Computed values

a-SiO2 with a surface OH coverage of 4.1 per nm², bis(ethylcyclopentadienyl)ruthenium adsorbed on a full inhibitor layer of butyltrihydroxysilane (bound by Si(nBu)(OH)3 + H* → SiC4H11O2* + H2O; 2.8 per nm²), simulation cell cross-section 1.45 nm² | transition-state theory on r2SCAN+rVV10 (remark: not checked against measurements; one patch of a glass that a learned potential made; the slab has a lower form; with estimated vibrations) | Arrhenius activation energy for molecular desorption (250 °C): 0.76 eV | log10 of the prefactor of molecular desorption in s⁻¹ at 250 °C: 18.2 | log10 of the first-order rate constant for molecular desorption in s⁻¹ at 150 °C: 9.1 | log10 of the first-order rate constant for molecular desorption in s⁻¹ at 250 °C: 10.9 | log10 of the first-order rate constant for molecular desorption in s⁻¹ at 350 °C: 12.0
a-Si3N4 with 4.3 NH2/nm² and 4.3 NH/nm², trimethoxy(propyl)silane adsorbed, simulation cell cross-section 1.16 nm² | transition-state theory on optB88-vdW//r2SCAN+rVV10 (remark: not checked against measurements; one patch of a glass that a learned potential made; the slab has a lower form) | Arrhenius activation energy for molecular desorption (250 °C): 0.98 eV | log10 of the first-order rate constant for molecular desorption in s⁻¹ at 150 °C: 7.8 | log10 of the first-order rate constant for molecular desorption in s⁻¹ at 250 °C: 10.1 | log10 of the first-order rate constant for molecular desorption in s⁻¹ at 350 °C: 11.6 | log10 of the first-order rate constant for molecular desorption in s⁻¹ at 450 °C: 12.7
a-Al2O3 with a surface OH coverage of 7.2 per nm², Mo(CO)6 adsorbed on a full inhibitor layer of butyltrihydroxysilane (bound by Si(nBu)(OH)3 + OH* → SiC4H11O3* + H2O; 3.6 per nm²), less one molecule per cell,, simulation cell cross-section 1.11 nm² | transition-state theory on HSE06-D3(BJ)//r2SCAN+rVV10 (remark: not checked against measurements; one patch of a glass that a learned potential made; the reference layer relaxed to a lower form; the slab has a lower form; with estimated vibrations) | Arrhenius activation energy for molecular desorption (250 °C): 0.66 eV | log10 of the first-order rate constant for molecular desorption in s⁻¹ at 150 °C: 8.5 | log10 of the first-order rate constant for molecular desorption in s⁻¹ at 250 °C: 10.1 | log10 of the first-order rate constant for molecular desorption in s⁻¹ at 350 °C: 11.1
adsorbate-free amorphous HfO2, RuO4 adsorbed, simulation cell cross-section 1.19 nm² | transition-state theory on r2SCAN+rVV10 (remark: one patch of a glass that a learned potential made) | Arrhenius activation energy for molecular desorption (250 °C): 1.40 eV | log10 of the prefactor of molecular desorption in s⁻¹ at 250 °C: 17.1 | log10 of the first-order rate constant for molecular desorption in s⁻¹ at 150 °C: 0.3 | log10 of the first-order rate constant for molecular desorption in s⁻¹ at 250 °C: 3.6 | log10 of the first-order rate constant for molecular desorption in s⁻¹ at 350 °C: 5.7 | log10 of the first-order rate constant for molecular desorption in s⁻¹ at 450 °C: 7.3
pristine W(110), (cyclopentadienyl)tris(dimethylamido)hafnium adsorbed on a full inhibitor layer of benzotriazole (bound by benzotriazole → C6H5N3*; 2.0 per nm²), simulation cell cross-section 1.48 nm² | transition-state theory on optB88-vdW//r2SCAN+rVV10 (remark: not checked against measurements; the adsorbed precursor has a lower state, perhaps behind a barrier; with estimated vibrations) | Arrhenius activation energy for molecular desorption (250 °C): 1.22 eV | log10 of the first-order rate constant for molecular desorption in s⁻¹ at 150 °C: 4.5 | log10 of the first-order rate constant for molecular desorption in s⁻¹ at 250 °C: 7.3 | log10 of the first-order rate constant for molecular desorption in s⁻¹ at 350 °C: 9.2